Compound; Space group; Theory; Result; experiment
rock-salt SrS; Fm-3m; PET-MAD-S 1.6+D3(BJ) (machine-learned potential); "Voigt–Reuss–Hill shear modulus 36.13 GPa; E_Hill 88.82 GPa; elastic stiffness c11 125.9 GPa; elastic stiffness c12 19.01 GPa; elastic stiffness c44 27.68 GPa; ν_VRH 0.229"; -
PtCoGeSi; P21/m; MACE-MPA-0 (machine-learned potential); "Voigt–Reuss–Hill shear modulus 71.65 GPa; E_Hill 188.5 GPa"; -
yttrium hexaboride; Pm-3m; SevenNet-l3i5 (machine-learned potential); "Voigt–Reuss–Hill shear modulus 48.32 GPa; E_Hill 132.7 GPa; elastic stiffness c11 369.2 GPa; elastic stiffness c12 77.34 GPa; elastic stiffness c44 17.87 GPa; ν_VRH 0.373"; Young's modulus 383 GPa
wurtzite Si0.5Ge0.5; P63mc; PET-OMAD-S (machine-learned potential); "Voigt–Reuss–Hill shear modulus 47.14 GPa; E_Hill 117.4 GPa; elastic stiffness c11 143.6 GPa; elastic stiffness c12 50.17 GPa; elastic stiffness c13 34.61 GPa; elastic stiffness c33 166.8 GPa"; -
Au3Ag5; Pm; SevenNet-l3i5 (machine-learned potential); "Voigt–Reuss–Hill shear modulus 21.70 GPa; E_Hill 61.08 GPa"; -
YScAl2P4; R-3m; PET-OMAD-S (machine-learned potential); "Voigt–Reuss–Hill shear modulus 50.90 GPa; E_Hill 130.2 GPa; elastic stiffness c11 167.9 GPa; elastic stiffness c12 59.93 GPa; elastic stiffness c13 65.80 GPa; elastic stiffness c33 162.5 GPa"; -
indium oxide; Fdd2; PBE+D3(BJ); "Voigt–Reuss–Hill shear modulus 55.91 GPa; E_Hill 147.1 GPa"; In2O3 (phase not stated): Young's modulus 160.03 GPa (film, 298 K, crystallised by plasma bombardment at -800 V bias, on glass, 30 nm indentation depth, nanoindentation)
B32 lithium aluminide; -; PET-OMAD-S (machine-learned potential); "Voigt–Reuss–Hill shear modulus 32.25 GPa; E_Hill 78.74 GPa; elastic stiffness c11 68.52 GPa; elastic stiffness c12 36.21 GPa; elastic stiffness c44 51.08 GPa; ν_VRH 0.221"; -
AlBAs2; R3m; SevenNet-l3i5 (machine-learned potential); "Voigt–Reuss–Hill shear modulus 33.15 GPa; E_Hill 86.30 GPa; elastic stiffness c11 107.1 GPa; elastic stiffness c12 45.00 GPa; elastic stiffness c13 48.52 GPa; elastic stiffness c33 169.5 GPa"; -
ordered Pt2Ge0.25Si0.75; Pm; PET-OMat-S (machine-learned potential); "Voigt–Reuss–Hill shear modulus 38.71 GPa; E_Hill 108.0 GPa"; -
Sr2TaSnO6; P4/mmm; MACE-MPA-0 (machine-learned potential); "Voigt–Reuss–Hill shear modulus 69.00 GPa; E_Hill 165.9 GPa; elastic stiffness c11 235.5 GPa; elastic stiffness c12 40.17 GPa; elastic stiffness c13 28.55 GPa; elastic stiffness c33 180.0 GPa"; -
AgPd6AuSn4; C2/m; PET-OMAD-S (machine-learned potential); "Voigt–Reuss–Hill shear modulus 26.56 GPa; E_Hill 74.84 GPa"; -
cesium bismuthide; Fm-3m; GGA-PBEsol; "Voigt–Reuss–Hill shear modulus 5.04 GPa; E_Hill 13.02 GPa; elastic stiffness c11 12.62 GPa; elastic stiffness c12 9.34 GPa; elastic stiffness c44 10.21 GPa"; -
Pd2GeSi; Pmn21; PET-OMat-S (machine-learned potential); "Voigt–Reuss–Hill shear modulus 45.24 GPa; E_Hill 122.1 GPa"; -
Ga3Al3P4As2; Pmm2; PET-OMat-S (machine-learned potential); "Voigt–Reuss–Hill shear modulus 44.65 GPa; E_Hill 111.3 GPa; ν_VRH 0.246; empirically predicted hardness HV 6.742 GPa; polycrystalline longitudinal sound velocity 6.079 km/s; polycrystalline shear wave velocity 3.528 km/s"; -
In2Ga2As3Sb; Pm; PET-MAD-S 1.6 (machine-learned potential); "Voigt–Reuss–Hill shear modulus 29.92 GPa; E_Hill 75.79 GPa"; -
ordered IrNiGe0.5Si1.5; Pm; PET-OMat-S (machine-learned potential); "Voigt–Reuss–Hill shear modulus 70.23 GPa; E_Hill 185.6 GPa; ν_VRH 0.321; polycrystalline longitudinal sound velocity 5.213 km/s; polycrystalline shear wave velocity 2.676 km/s; elastic Debye temperature θD 370.8 K"; -
ordered Mg0.5Zn0.5O; P3m1; rigid-ion Morse (force field); "Voigt–Reuss–Hill shear modulus 34.33 GPa; E_Hill 94.85 GPa; ΔE relative to Pmn21 1.08 meV atom⁻¹"; -
ordered Ge0.875Si0.125; Pmn21; GGA-PBEsol; "Voigt–Reuss–Hill shear modulus 47.95 GPa; E_Hill 117.3 GPa; ν_VRH 0.223; empirically predicted hardness HV 7.241 GPa; polycrystalline longitudinal sound velocity 5.200 km/s; polycrystalline shear wave velocity 3.104 km/s"; -
PdCuCoSn; Pmm2; PET-OMat-S (machine-learned potential); "Voigt–Reuss–Hill shear modulus 35.63 GPa; E_Hill 97.59 GPa; ν_VRH 0.369; polycrystalline longitudinal sound velocity 4.192 km/s; polycrystalline shear wave velocity 1.907 km/s; elastic Debye temperature θD 261.1 K"; -
In3Al2P2Sb3; Imm2; PET-OMat-S (machine-learned potential); "Voigt–Reuss–Hill shear modulus 25.05 GPa; E_Hill 64.22 GPa"; -
In3GaSe4; P3m1; PET-OMat-S+D3(BJ) (machine-learned potential); "Voigt–Reuss–Hill shear modulus 13.43 GPa; E_Hill 34.71 GPa; elastic stiffness c11 65.87 GPa; elastic stiffness c12 22.99 GPa; elastic stiffness c13 12.08 GPa; elastic stiffness c33 37.60 GPa"; -
BaSrCd4Sb4; P2/m; PET-OMat-S (machine-learned potential); "Voigt–Reuss–Hill shear modulus 15.32 GPa; E_Hill 40.18 GPa"; -
SnSi5; P3m1; PET-OMat-S (machine-learned potential); "Voigt–Reuss–Hill shear modulus 47.46 GPa; E_Hill 117.2 GPa; elastic stiffness c11 141.8 GPa; elastic stiffness c12 40.47 GPa; elastic stiffness c13 35.37 GPa; elastic stiffness c33 156.3 GPa"; -